Computed values

| Formula | System | Method | Remark | Result |
|---|---|---|---|---|
| bare AlN(10-10) | etch step (*F)(*NH)AlF2 → the surface without it + AlF3(g) (AlF3 leaving; once the site has reacted with 3 HF), 0.93 nm² cell | r2SCAN+rVV10 | not checked against measurements | desorption energy E_des of the volatile product 4.11 eV |
| (0001) face of beta-Si3N4 carrying 6.0 NH2 and 6.0 NH groups per square nanometer | etch step (*N)2SiF2 + HCl(g) + NH3(g) → (*N)SiClF2 + *NH + NH3(g) (HCl breaking the Si-N back bond, with NH3 as the proton's relay; once the site has reacted with 1 HF; the site also has a dative bond to *NH2), 1.50 nm² cell | RPBE//r2SCAN+rVV10 | not checked against measurements; a better way to the gas may need less; other bonds change too | desorption energy E_des of the volatile product -0.63 eV |
| CuCl(110) | ligand transfer Cl* + HI → I* + HCl, which hands I to a top Cu atom (originally bonded to 3 Cl), 1.60 nm² cell | RPBE//r2SCAN+rVV10 | not checked against measurements; includes a rearrangement after desorption; the whole slab distorted, so it may not be the real surface | desorption energy of the volatile product -0.60 eV |
| α-cristobalite SiO2(101) with 4.9 Si-CH3 per 100 Å² | etch step (*O)3Si(CH3) + HF(g) + NH3(g) → (*O)2SiF(CH3) + *OH + NH3(g) (HF breaking the Si-O back bond, with NH3 as the proton's relay), 1.63 nm² cell | HSE06-D3(BJ)//r2SCAN+rVV10 | not checked against measurements; a better way to the gas may need less | desorption energy E_des of the volatile product 0.18 eV |
| LiF(100) | ligand transfer F* + Si(CH3)4 → CH3* + SiF(CH3)3, which hands CH3 to a top Li atom (originally bonded to 5 F), 1.18 nm² cell | ωB97M-V//r2SCAN+rVV10 | not checked against measurements; includes a rearrangement after desorption | desorption energy of the volatile product -0.68 eV |
| Cl-terminated (-111) surface of monoclinic HfO2 with 9.2 Cl atoms per nm² | ligand transfer Cl* + SiI(CH3)3 → I* + SiCl(CH3)3, which hands I to a top Hf atom (originally bonded to 4 O and 3 Cl), 1.31 nm² cell | RPBE//r2SCAN+rVV10 | not checked against measurements; a far lower form of the product probably exists; includes a rearrangement after desorption; includes the strain of a crowded layer | desorption energy of the volatile product -2.69 eV |
| Cl:Si(001)-2×1 | reaction P(SiH3)3(g) + Cl* → P(SiH3)2* + SiH3Cl(g) (exchange with a surface group; the two bonds swap partners) at a surface Si atom, 2.36 nm² cell | HSE06-D3(BJ)//r2SCAN+rVV10 with a ωB97M-V cluster correction | not checked against measurements; includes a rearrangement after desorption | E_des of the gas-phase product -0.21 eV |
| Si0.5Ge0.5(100)-(2×1), with one F on each dimer atom | etch step (*Si)SiF3 + *Ge-F → *Si-*Ge + SiF4(g), where the two that stay were already bonded before the step (SiF4 leaving, with a neighbour's F; once the site has reacted with 2 F2), at the Si that starts bonded to F at 1.56, F at 1.58, F at 1.60 and Si at 2.33 Å, whose 2.33 Å bond breaks, 1.22 nm² cell | HSE06-D3(BJ)//r2SCAN+rVV10 | r2SCAN+rVV10 missed its lab check on desorption; includes a rearrangement after desorption; may include the relief of strain in an etched pit; one random arrangement of the alloy | desorption energy E_des of the volatile product -0.09 eV |
| bare rutile SnO2(110) | etch step *OH + *OH → *O + H2O(g) (H2O forming from OH and a neighbouring OH; once the site has reacted with 2 HF), 1.29 nm² cell | r2SCAN+rVV10 | not checked against measurements; a better way to the gas may need less; sensitive to the slab's thickness | desorption energy E_des of the volatile product 2.23 eV |